Ru (P63/mmc, no. 194), Mn_Ru-N_i pair, supercell of 96 sites, pair distance 1.90 Å, 2 shared host neighbours, N with 5 neighbouring Ru; DFT (r2SCAN); shortest nitrogen-ruthenium distance: 1.99 angstrom